{"compound": "CuPdF₄", "space_group": "P2₁/c, no. 14", "method": "r2SCAN+U", "number of electrons in occupied 3d states per Cu atom": 9.1, "barycentre of the filled part of the Cu 3d band referenced to the valence band edge Ev [eV]": -4.39, "number of electrons in occupied 4d states per Pd atom": 8.4, "barycentre of the filled part of the Pd 4d band referenced to the valence band edge Ev [eV]": -1.47, "number of electrons in occupied 2p states per F atom": 5.6, "barycentre of the filled part of the F 2p band referenced to the valence band edge Ev [eV]": -4.95}
{"compound": "Ce₃Sn", "space_group": "Pm3̄m, no. 221", "method": "DFT (r2SCAN)", "number of electrons in occupied 5d states per Ce atom": 2.3, "EF-referenced center of mass of the occupied Ce 5d partial DOS [eV]": -1.50, "number of electrons in occupied 4f states per Ce atom": 1.2, "EF-referenced center of mass of the occupied Ce 4f partial DOS [eV]": -0.42, "number of electrons in occupied 5s states per Sn atom": 1.3, "EF-referenced center of mass of the occupied Sn 5s partial DOS [eV]": -7.27}
{"compound": "NiP2O7", "space_group": "P21", "method": "r2SCAN+U", "number of electrons in occupied 3d states per Ni atom": 7.9, "barycentre of the filled part of the Ni 3d band referenced to the valence band edge Ev [eV]": -3.90, "number of electrons in occupied 3p states per P atom": 1.1, "barycentre of the filled part of the P 3p band referenced to the valence band edge Ev [eV]": -5.25, "number of electrons in occupied 2p states per O atom": 4.9, "barycentre of the filled part of the O 2p band referenced to the valence band edge Ev [eV]": -2.93}
{"compound": "YPd₄In", "space_group": "F4̄3m, no. 216", "method": "DFT (r2SCAN)", "number of electrons in occupied 5p states per In atom": 1.9, "EF-referenced center of mass of the occupied In 5p partial DOS [eV]": -3.48}
{"compound": "Dy₄B₄O₁₁F₂", "space_group": "C2/c, no. 15", "method": "DFT (r2SCAN)", "number of electrons in occupied 5d states per Dy atom": 1.1, "barycentre of the filled part of the Dy 5d band referenced to the valence band edge Ev [eV]": -3.10, "number of electrons in occupied 2p states per B atom": 1.0, "barycentre of the filled part of the B 2p band referenced to the valence band edge Ev [eV]": -4.88, "number of electrons in occupied 2p states per O atom": 4.9, "barycentre of the filled part of the O 2p band referenced to the valence band edge Ev [eV]": -2.66}
{"compound": "RaTiSi₃O₉", "space_group": "P6̄c2, no. 188", "method": "DFT (r2SCAN)", "number of electrons in occupied 3d states per Ti atom": 1.9, "barycentre of the filled part of the Ti 3d band referenced to the valence band edge Ev [eV]": -3.44, "number of electrons in occupied 3p states per Si atom": 0.9, "barycentre of the filled part of the Si 3p band referenced to the valence band edge Ev [eV]": -4.52, "number of electrons in occupied 2p states per O atom": 5.1, "barycentre of the filled part of the O 2p band referenced to the valence band edge Ev [eV]": -2.73}
{"compound": "Sc₈RhGa₃", "space_group": "P6₃mc, no. 186", "method": "DFT (r2SCAN)", "number of electrons in occupied 4p states per Ga atom": 2.9, "EF-referenced center of mass of the occupied Ga 4p partial DOS [eV]": -1.99}
{"compound": "KPb₂LaCl₈", "space_group": "Pmmm, no. 47", "method": "r2SCAN+rVV10", "number of electrons in occupied 4f states per La atom": 0.2, "barycentre of the filled part of the La 4f band referenced to the valence band edge Ev [eV]": -1.27, "number of electrons in occupied 3p states per Cl atom": 5.5, "barycentre of the filled part of the Cl 3p band referenced to the valence band edge Ev [eV]": -1.55}
{"compound": "CaLaY2As4", "space_group": "P2/m", "method": "r2SCAN+rVV10", "number of electrons in occupied 5d states per La atom": 2.0, "number of electrons in occupied 4f states per La atom": 0.2, "EF-referenced center of mass of the occupied La 4f partial DOS [eV]": -0.87, "number of electrons in occupied 4d states per Y atom": 1.9, "number of electrons in occupied 4s states per As atom": 1.6, "EF-referenced center of mass of the occupied As 4s partial DOS [eV]": -9.42}
{"compound": "RbBaHgBr₅", "space_group": "C2/c, no. 15", "method": "r2SCAN+rVV10", "number of electrons in occupied 4p states per Rb atom": 6.0, "barycentre of the filled part of the Rb 4p band referenced to the valence band edge Ev [eV]": -9.06, "number of electrons in occupied 5p states per Ba atom": 6.0, "barycentre of the filled part of the Ba 5p band referenced to the valence band edge Ev [eV]": -11.02, "number of electrons in occupied 5d states per Hg atom": 10, "barycentre of the filled part of the Hg 5d band referenced to the valence band edge Ev [eV]": -5.30}
{"compound": "Ca₃Ge₅", "space_group": "P6̄2m, no. 189", "method": "DFT (r2SCAN)", "number of electrons in occupied 4s states per Ge atom": 1.5, "EF-referenced center of mass of the occupied Ge 4s partial DOS [eV]": -8.47, "number of electrons in occupied 4p states per Ge atom": 3.2, "EF-referenced center of mass of the occupied Ge 4p partial DOS [eV]": -2.79}
{"compound": "KYbP2O7", "space_group": "P21/c", "method": "DFT (r2SCAN)", "number of electrons in occupied 3p states per K atom": 6.0, "barycentre of the filled part of the K 3p band referenced to the valence band edge Ev [eV]": -11.72, "number of electrons in occupied 5d states per Yb atom": 1.2, "barycentre of the filled part of the Yb 5d band referenced to the valence band edge Ev [eV]": -3.83, "number of electrons in occupied 4f states per Yb atom": 13, "barycentre of the filled part of the Yb 4f band referenced to the valence band edge Ev [eV]": -1.27}